We ran r2SCAN meta-GGA on Sc7CrB16 (space group P6/mmm) and found that its density is 3.85 g/cm³, its energy above competing phases is 21 meV/atom, its cohesive energy is 6.27 eV/atom and its states at Fermi level is 0.24 per eV per atom.
When the Hf-Ag-Ga compound HfAgGa (space group P-6m2) is calculated with r2SCAN meta-GGA, the density is 11.06 g/cm³, the energy above competing phases is 139 meV/atom, the cohesive energy is 4.29 eV/atom and the states at Fermi level is 0.47 per eV per atom.
When the Ta-Nb-W compound TaNb<sub>2</sub>W<sub>2</sub> (space group Cmcm) is calculated with DFT (PBEsol), the density is 14.62 g/cm³, the energy above competing phases is 18 meV/atom and the states at Fermi level is 0.84 per eV per atom.
We ran r2SCAN meta-GGA on the hafnium indium nitride Hf<sub>6</sub>In<sub>2</sub>N (space group P-3m1) and found that its density is 12.43 g/cm³, its energy above competing phases is 37 meV/atom, its cohesive energy is 5.89 eV/atom and its states at Fermi level is 0.62 per eV per atom.